ωB97M-V/SMD//B3LYP-D4 with no outer waters run on [Ce(C2H3O3)(H2O)7]2+ cation in aqueous media, dodecahedral, doublet, ligand bound by 1 carboxyl O, protonated at alcohol O; ligand, in any protonation state: glycolate finished: Wiberg bond order from Ce to the ligand's carboxyl O = 0.43, lowest Wiberg bond order from Ce to water = 0.29, highest Wiberg bond order from Ce to water = 0.32
hybrid DFT (HSE06) run on Si monovacancy near the interface between Si4O5N2 and Si(001), 2.1 Å into the Si from interface 1, at a site bonded to 4 Si (remark: one site in one model; a nearby site is lower; a lower state of another sort isn't counted; a broken-symmetry spin state; this method missed its lab check; includes rebonding) finished: vertical level above valence band of Si (charge +1 to 0) = 0.98 eV, relaxation energy after the vertical transition (charge +1 to 0) = 0.57 eV, vertical level above valence band of Si (charge 0 to +1) = -0.06 eV, relaxation energy after the vertical transition (charge 0 to +1) = 0.46 eV, mass-weighted displacement ΔQ between the charge states (+1/0) = 9.5 amu^½ Å
RPBE//rev-vdW-DF2 run on the reaction MoOCl4* → MoOCl3* + Cl* on Mo(110) precovered with 14.3 Al per nm², 1.12 nm² cell (remark: it may split as it lands) finished: activation barrier from the adsorbed reactant = 0.25 eV
TASK on r2SCAN geometries run on bulk InP (F-43m) in which 1.56% of the phosphorus sites are occupied by nitrogen (impurity density 3.1×10²⁰ cm⁻³), periodic array of neutral dopants, at the undoped r2SCAN+rVV10 lattice, no spin-orbit coupling (remark: not checked against measurements) finished: shift of the valence band edge on doping (aligned at the host's cores) = -0.013 eV, spectral weight kept by the valence band edge = 98 %, share of the valence band edge on N = 0.6 %, shift of the conduction band edge on doping (aligned at the host's cores) = -0.411 eV, spectral weight kept by the conduction band edge = 51 %, share of the conduction band edge on N = 6.2 %